Computed values

formula & space group & theory & remark & alloy formation enthalpy from the Cmcm parent compounds Sr$_{2}$Ta$_{2}$O$_{7}$ and Sr$_{2}$Nb$_{2}$O$_{7}$ [meV atom⁻¹] \\
\hline
Sr$_{4}$TaNb$_{3}$O$_{14}$ & Amm2, orthorhombic & hybrid DFT (HSE06) & doubtful: it includes the strain energy of another functional's geometry & -0.883 \\